r2SCAN gives C4 Ta3 Ti1 (No. 221) a bulk resistivity at room temperature of 16.0 μΩ·cm.
r2SCAN gives Ba4 Nb3 O10 (No. 139) a bulk resistivity at room temperature of 20.0 μΩ·cm.